First-principles data

Compound, Case, Method, Remark, Result
amorphous ternary oxide containing indium and zinc in a mole ratio of 5 to 1, "In atom (bonded to 5 O; 2.84 Å from the defect) at interstitial H (charge +1; as a hydroxyl; nearest metals In at 2.6 Å, In at 2.7 Å, In at 2.7 Å, In at 2.8 Å and In at 2.8 Å)", LAK on r2SCAN geometries, "such values missed their lab check, which had only other elements; a learned potential made the glass", quadrupole coupling C_Q of ¹¹⁵In -197 MHz
amorphous ternary oxide containing indium and zinc in a mole ratio of 2 to 1, "In atom (bonded to 5 O at 2.05 to 2.27 Å), pristine structure from quench run 3", r2SCAN with semicore states, "such values missed their lab check, which had only other elements; a learned potential made the glass", quadrupole coupling C_Q of ¹¹⁵In -228 MHz
amorphous ternary oxide containing indium and gallium in a mole ratio of 2 to 1, "In atom (neighbours O at 2.04, 2.11, 2.16, 2.16, 2.25 and 2.36 Å; nearest metal In at 3.29 Å; 2.29 Å from the defect) at interstitial H (charge +1; as a hydroxyl; nearest metals In at 2.3 Å, In at 2.5 Å, In at 2.8 Å, In at 2.8 Å and In at 2.8 Å)", HSE06 on r2SCAN geometries, "such values missed their lab check, which had only other elements; a learned potential made the glass; the sign means little, as η is near 1", quadrupole coupling C_Q of ¹¹⁵In 307 MHz; field-gradient asymmetry η 0.90
In2O3 (amorphous), "In atom (with a share of the trapped electrons; neighbours O at 2.21, 2.23, 2.26, 2.26 and 2.53 Å; nearest metal In at 3.12 Å; 1.76 Å from the defect) at an O vacancy (charge 0; the missing O was bonded to 4 In; nearest metals In at 1.8 Å, In at 1.9 Å, In at 2.2 Å, In at 2.9 Å and In at 3.5 Å)", r2SCAN meta-GGA, "such values missed their lab check, which had only other elements; a learned potential made the glass; it may ionize in a larger cell", quadrupole coupling C_Q of ¹¹⁵In 155 MHz; field-gradient asymmetry η 0.53